Simulation summary

When the reaction Ru(tmm)(CO)3 → C7H5O3Ru* + H* (by C-H scission; Ru(tmm)(CO)3 = tricarbonyl(trimethylenemethane)ruthenium) at a full inhibitor layer of N,N-dimethylaniline (bound by PhNMe2 → C8H10N* + ½ H2; 1.9 per nm²) on clean Ru(0001) surface (cell footprint 1.57 nm²) is calculated with r2SCAN+rVV10 (remark: the inhibitors move aside, over an unknown barrier), the Bader charge of the reacting Ru atom at the transition state is 0.14 e, the Bader charge of the reacting C atom at the transition state is -0.26 e and the Bader charge of the reacting H atom at the transition state is -0.04 e.